Simulation summary

compound  symmetry  method  ε<sub>1</sub> at 633 nm  imaginary part of the relative permittivity at 633 nm
HfZrCTe  P63mc  DFT-r2SCAN  0.04  13